First-principles data

We ran r2SCAN on the Σ3 (55-1)/(117)[1-10] asymmetric tilt grain boundary in rock-salt TiN (remark: a lower structure may exist) and found that its shortest N-N distance is 2.57 Å, its shortest N-Ti distance is 1.99 Å and its shortest Ti-Ti distance is 2.77 Å.